Computed values

Within transition-state theory on HSE06-D3(BJ)//r2SCAN+rVV10, the reaction MoF5* + H2 → MoHF4* + HF on Cu2O(100) with 5.6 bridging OH per nm² (a model of copper's native oxide), carrying the product of O-H* + MoF6 → O-MoF5* + HF (1.43 nm² cell, gas at 10 Pa) (remark: not checked against measurements; its electronic state is in doubt; other bonds change too; the precursor's own reaction is doubtful) is found to have an Ea for desorption of the gaseous product (Arrhenius, 250 °C) of 0.44 eV and a 250 °C desorption rate constant of the gaseous product, as log10(k/s⁻¹) of 11.3.

The reaction O-H* + Ta(NtBu)(NMe2)3 → O-Ta(NtBu)(NMe2)2* + HNMe2 (Ta(NtBu)(NMe2)3 = (tert-butylimido)tris(dimethylamido)tantalum) at a full inhibitor layer of (dimethylamino)trimethylsilane (bound by SiMe3(NMe2) + H* → SiC3H9* + C2H7N; 2.8 per nm²), less one molecule per cell, on amorphous SiO2 with 4.1 OH per nm² (1.45 nm² cell, gas at 10 Pa) was studied in transition-state theory on rev-vdW-DF2//r2SCAN+rVV10 (remark: not checked against measurements; includes a rearrangement of the surface; one patch of a glass that a learned potential made; the slab has a lower form; with estimated vibrations), where its log10 kr (reverse reaction, kr in s⁻¹) at 250 °C equals 8.0 and its log10 of the reaction probability per impingement at T = 250 °C equals -2.2.

The reaction [C7H5O2]* + HfCl4 → Cl* + [C7H5O2]HfCl3* at a full inhibitor layer of benzoic acid (bound by PhCOOH → C7H5O2* + ½ H2; 5.4 per nm²), less one molecule per cell, on clean Cu(111) (1.48 nm² surface unit cell, gas-phase pressure of 10 Pa) was studied in transition-state theory on r2SCAN+rVV10 (remark: not checked against measurements; from a constrained structure, not a true saddle; the top may be a constrained point on the way into the layer; with estimated vibrations), where its log10(r_net / s⁻¹) per site at 150 °C, competing reactions neglected equals -8.1, its log10(r_net / s⁻¹) per site at 250 °C, competing reactions neglected equals -6.5 and its log10(r_net / s⁻¹) per site at 350 °C, competing reactions neglected equals -5.4.

Within ωB97M-V//r2SCAN+rVV10, the reaction O-H* + Hf(NMe2)4 → O-Hf(NMe2)3* + HNMe2 (Hf(NMe2)4 = tetrakis(dimethylamido)hafnium) at a full inhibitor layer of (3-aminopropyl)triethoxysilane (bound by APTES + H* → SiC7H18NO2* + C2H6O; 1.7 per nm²) on a-HfO2 with a surface OH coverage of 6.7 per nm² (slab cell with a surface area of 1.19 nm²) (remark: not checked against measurements; from a constrained structure, not a true saddle; one patch of a glass that a learned potential made; the true top may be higher) is found to have an energy of the transition state with respect to the separated reactants of 0.38 eV and a barrier height measured from the adsorbed state of 1.42 eV.

Within transition-state theory on r2SCAN+rVV10, tetrakis(dimethylamido)hafnium adsorbed on a full inhibitor layer of diethyl disulfide (bound by Et2S2 → 2 C2H5S*; 2.7 per nm²), less one molecule per cell, on clean W(110) (1.48 nm² surface unit cell, gas-phase pressure of 10 Pa) (remark: not checked against measurements; with estimated vibrations) is found to have a base-10 logarithm of the equilibrium fractional coverage of the intact adsorbate at 250 °C, without reactions of -7.3.

The reaction Cl* + Hf(NEtMe)4 → NEtMe* + HfCl(NEtMe)3 (Hf(NEtMe)4 = tetrakis(ethylmethylamido)hafnium) on β-Si3N4(0001) terminated with 6.0 Cl/nm² and 6.0 NH/nm² (1.50 nm² surface unit cell, gas-phase pressure of 10 Pa) was studied in transition-state theory on ωB97M-V//r2SCAN+rVV10 (remark: r2SCAN+rVV10 missed its lab check on sticking probabilities), where its log10(r_net / s⁻¹) per site at 150 °C, competing reactions neglected equals -26.9, its log10(r_net / s⁻¹) per site at 250 °C, competing reactions neglected equals -23.0, its log10(r_net / s⁻¹) per site at 350 °C, competing reactions neglected equals -20.3 and its log10(r_net / s⁻¹) per site at 450 °C, competing reactions neglected equals -18.4.

The reaction 2 PC4H10O3* → PC4H10O2* + PC4H9O3* + HO* at a full inhibitor layer of butylphosphonic acid (bound by BuPO3H2 → PC4H10O3* + ½ H2; 5.6 per nm²) on bare TiN(100) (1.78 nm² cell) was studied in r2SCAN+rVV10 (remark: this method missed its lab check on layers' densities and losses; other bonds change too; the products may lie far above their lowest places), where its reaction energy with products adsorbed equals 2.65 eV.

Within transition-state theory on r2SCAN+rVV10, tris(acetylacetonato)ruthenium adsorbed on a full inhibitor layer of acetic acid (bound by AcOH → C2H3O2* + ½ H2; 7.6 per nm²), less one molecule per cell, on clean Ru(0001) (slab cell with a surface area of 1.57 nm²) (remark: not checked against measurements; with estimated vibrations) is found to have an Arrhenius parameter Ea of molecular desorption at 250 °C of 1.01 eV, a log10 of the pre-exponential factor for molecular desorption in s⁻¹ at 250 °C of 19.6, a decadic logarithm of the molecular desorption rate constant in s⁻¹ at 150 °C of 7.5, a decadic logarithm of the molecular desorption rate constant in s⁻¹ at 250 °C of 9.9 and a decadic logarithm of the molecular desorption rate constant in s⁻¹ at 350 °C of 11.4.

The reaction Ge-H* + HfCp(NMe2)3 → Ge-Hf(C5H5)(NMe2)2* + HNMe2 (HfCp(NMe2)3 = (cyclopentadienyl)tris(dimethylamido)hafnium) on Si0.5Ge0.5(100)-(2×1), with one H on each dimer atom (1.22 nm² cell) was studied in rev-vdW-DF2//r2SCAN+rVV10 (remark: r2SCAN+rVV10 missed its lab check on barriers; one random arrangement of the alloy), where its barrier height measured from the adsorbed state equals 0.24 eV and its energy of the transition state with respect to the separated reactants equals -0.38 eV.